Calculated properties

bare (0001) face of ruthenium, H2O adsorbed on a full inhibitor layer of 2,2,6,6-tetramethyl-3,5-heptanedione (enol) (bound by Hthd → C11H19O2* + ½ H2; 1.9 per nm²), 1.57 nm² supercell
functional: transition-state theory on rev-vdW-DF2//r²SCAN+rVV10
remark: r2SCAN+rVV10 missed its lab check on layers' densities and losses; the reference surface relaxed to a lower form
Arrhenius activation energy for molecular desorption (250 °C): 1.09 eV
log10(k_des/s⁻¹) for molecular desorption at 150 °C: 3.9
log10(k_des/s⁻¹) for molecular desorption at 250 °C: 6.4
log10(k_des/s⁻¹) for molecular desorption at 350 °C: 8.1
log10(k_des/s⁻¹) for molecular desorption at 450 °C: 9.3

W(110) with a (2×1) array of threefold-coordinated O adatoms at a coverage of 0.5 ML, reaction [C6H6N]* + Ru(EtCp)2 → EtCp* + [C6H6N]Ru(EtCp) (Ru(EtCp)2 = bis(ethylcyclopentadienyl)ruthenium) at a full inhibitor layer of aniline (bound by aniline → C6H6N* + ½ H2; 3.5 per nm²), less one molecule per cell,, at a gas pressure of 10 Pa, in a 1.70 nm² simulation cell
functional: transition-state theory on rev-vdW-DF2//r²SCAN+rVV10
remark: not checked against measurements; a lower path may exist; an inhibitor lifts off the surface, over an unknown barrier; from a constrained structure, not a true saddle; the final products' energy is unknown; with estimated vibrations
log10 of net reaction events per site per second at 150 °C, disregarding competing reactions: -32.2
log10 of net reaction events per site per second at 250 °C, disregarding competing reactions: -26.3
log10 of net reaction events per site per second at 350 °C, disregarding competing reactions: -22.2